| Formula | Space group | Case | Method | Remark | Result |
|---|---|---|---|---|---|
| 4H-SiC | - | nearest-neighbor Ti_Si–H_i pair, 4H polytype, charge -1, Cs symmetry, local vibrational mode: the highest of 3, mainly a stretch of Ti-H | r²SCAN | - | mode frequency (harmonic) 1721 cm-1; harmonic frequency with the defect's H replaced by D 1235 cm-1 |
| H-terminated Si(110) (apart from the reaction site) | - | band of the scissor of SiH2 bonded to C and Si (one mode per cell) at the reacting site before the step SiH2CH3* → SiH* + CH4(g) (at two bonded surface atoms (Si-SiH2CH3 and Si-H)), cell area 1.3 nm² | r2SCAN+rVV10 | - | harmonic normal-mode frequency 930 cm-1; harmonic frequency of the deuterated isotopologue (D replacing H) 682 cm-1 |
| NH2/NH-terminated β-Si3N4(0001) (6.0 NH2 nm⁻², 6.0 NH nm⁻²) | - | band of the symmetric N-H stretch of hydrogen-bonded NH2 bonded to Si (the higher in wavenumber of 2 such; 2 modes per cell) at the reacting site after the step N-MoF5* + N2H4 → N-MoF4(NHNH2)* + HF (earlier: MoF6 binds at N-H and loses F as HF; one surface proton had also moved), cell area 1.5 nm² | GGA-PBEsol | such values missed their lab check in r2SCAN+rVV10; the product may have lower forms | harmonic vibrational frequency (intensity-weighted average) 3405 cm-1 |
| hydroxylated α-Al2O3(0001) slab bearing 15.3 bridging OH per square nanometer of surface | - | band of the Si-O stretch of O bonded to two Al and Si (mixed with the skeletal bend at Si bonded to three C and O; one mode per cell) at the reacting site after the step O-H* + SiMe3Cl → O-SiMe3* + HCl, cell area 1.4 nm² | GGA-PBEsol | such values missed their lab check in r2SCAN+rVV10; the product may have lower forms | harmonic normal-mode frequency 891 cm-1 |
| adsorbate-free Ru(0001) | - | band of the skeletal bend at B bonded to two F and Ru (mixed with the skeletal bend at Ru bonded to B and 9 Ru; the lower in wavenumber of 2 such; one mode per cell) at the reacting site before the step F* + BF2* → BF3 (earlier: BF3 dissociates at its bond to F), cell area 1.0 nm² | r2SCAN+rVV10 | such values missed their lab check in r2SCAN+rVV10 | harmonic normal-mode frequency 428 cm-1 |
| gaseous LaOBr⁻ | - | doublet, anion of: bromooxolanthanum | ωB97X-D3(BJ) | - | harmonic frequency ω_1 (of 3 modes, lowest first) 115 cm-1; harmonic frequency ω_2 (of 3 modes, lowest first) 196 cm-1; harmonic frequency ω_3 (of 3 modes, lowest first) 760 cm-1 |
| HfO2(-111) (monoclinic, hydroxylated, terminal OH 2.3/nm², bridging OH 2.3/nm²) | - | band of the antisymmetric N-C stretch of CH3 bonded to N (mixed with the rock of CH3 bonded to N; skeletal bend at Si bonded to two C, N and O; one mode per cell) at the reacting site after the step O-H* + SiMe2(NMe2)2 → O-SiMe2(NMe2)* + HNMe2, cell area 1.3 nm² | GGA-PBEsol | such values missed their lab check in r2SCAN+rVV10; the product may have lower forms | harmonic normal-mode frequency 1018 cm-1 |
| α-cristobalite SiO2(101) with 4.9 single silanols per nm² | - | band of the Hf-N stretch of N bonded to two C and Hf (mixed with the rock of CH3 bonded to N; one mode per cell) at the reacting site after the step O-Hf(C5H5)(NMe2)2* → O-HfH(C5H5)(NMe2)* + MeN=CH2 (earlier: HfCp(NMe2)3 binds at O-H and loses NMe2 as HNMe2), 1.6 nm² cell | rev-vdW-DF2 | such values missed their lab check in r2SCAN+rVV10; the product may have lower forms | harmonic normal-mode frequency 528 cm-1 |
| 2H-MoS2 | P63/mmc | O on S's site next to W on Mo's site, 2H polytype, at the measured lattice, charge 0, Cs symmetry, local vibrational mode: the 3rd highest of 3 | RPBE | may lie within the host's longitudinal optical band | mode frequency (harmonic) 466 cm-1 |
| m-ZrO2 | - | nearest-neighbor V_O–H_i pair, charge 0, at a 3-fold site of O, C1 symmetry, local vibrational mode: the highest of 2 | r²SCAN | the H fills the vacancy | mode frequency (harmonic) 1385 cm-1; harmonic frequency with the defect's H replaced by D 987 cm-1 |
| gaseous TaCl2⁻ | - | triplet, anion of: tantalum dichloride | ωB97X-D3(BJ) | a ground state's spin is unsure | harmonic frequency ω_1 (of 4 modes, lowest first) 60 cm-1; harmonic frequency ω_2 (of 4 modes, lowest first) 60 cm-1; harmonic frequency ω_3 (of 4 modes, lowest first) 334 cm-1; harmonic frequency ω_4 (of 4 modes, lowest first) 343 cm-1 |
| gaseous GeOBr2⁺ | - | doublet, cation of: dibromooxogermanium | ωB97X-D3(BJ) | - | harmonic frequency ω_1 (of 6 modes, lowest first) 98 cm-1; harmonic frequency ω_2 (of 6 modes, lowest first) 150 cm-1; harmonic frequency ω_3 (of 6 modes, lowest first) 150 cm-1; harmonic frequency ω_4 (of 6 modes, lowest first) 314 cm-1; harmonic frequency ω_5 (of 6 modes, lowest first) 440 cm-1; harmonic frequency ω_6 (of 6 modes, lowest first) 784 cm-1 |
| Ge(111) covered with adsorbed H | - | band of the bend of GeH bonded to three Ge (2 modes per cell) at the reacting site before the step GeH3(g) + H* → GeH4(g) (at a surface Ge atom), cell area 1.2 nm² | GGA-PBEsol | - | harmonic vibrational frequency (intensity-weighted average) 538 cm-1 |
| zinc-blende SiGe | - | C_i, an ordered alloy, charge 0, C2v symmetry, local vibrational mode: the highest of 3 | RPBE at r2SCAN's lattice | - | ω_harm (64-site cell, 1 k-point) 992 cm-1 |
| fluorinated hexagonal La2O3(0001), with 15.0 F per nm² | - | band of the skeletal bend at La bonded to five F and three O (mixed with the antisymmetric La-F stretch of F bonded to three La; skeletal bend at La bonded to six F and two O; the lower in wavenumber of 2 such; one mode per cell), 1.2 nm² cell | rev-vdW-DF2 | such values missed their lab check in r2SCAN+rVV10; one of several forms of this termination | harmonic normal-mode frequency 432 cm-1 |
| gaseous FeF3⁺ | - | quintet, cation of: iron trifluoride | ωB97X-D3(BJ) | - | harmonic frequency ω_1 (of 6 modes, lowest first) 146 cm-1; harmonic frequency ω_2 (of 6 modes, lowest first) 206 cm-1; harmonic frequency ω_3 (of 6 modes, lowest first) 214 cm-1; harmonic frequency ω_4 (of 6 modes, lowest first) 760 cm-1; harmonic frequency ω_5 (of 6 modes, lowest first) 857 cm-1; harmonic frequency ω_6 (of 6 modes, lowest first) 931 cm-1 |
| bixbyite In2O3 | - | nearest-neighbor N_O–V_In pair, charge +4, C1 symmetry, local vibrational mode: the 3rd highest of 6 found about its light atoms, mainly a stretch of O-N | RPBE at r2SCAN's lattice | its lab check passed, but had no case like this; further local modes may be missing | mode frequency (harmonic) 1001 cm-1 |
| gaseous SbO(OH)⁻ | - | doublet, anion of: hydroxooxoantimony | ωB97X-D3(BJ) | - | harmonic frequency ω_1 (of 6 modes, lowest first) 210 cm-1; harmonic frequency ω_2 (of 6 modes, lowest first) 324 cm-1; harmonic frequency ω_3 (of 6 modes, lowest first) 519 cm-1; harmonic frequency ω_4 (of 6 modes, lowest first) 792 cm-1; harmonic frequency ω_5 (of 6 modes, lowest first) 881 cm-1; harmonic frequency ω_6 (of 6 modes, lowest first) 3833 cm-1 |
| gaseous GeFBr⁻ | - | doublet, anion of: bromofluorogermylene | ωB97X-D3(BJ) | - | harmonic frequency ω_1 (of 3 modes, lowest first) 143 cm-1; harmonic frequency ω_2 (of 3 modes, lowest first) 223 cm-1; harmonic frequency ω_3 (of 3 modes, lowest first) 550 cm-1 |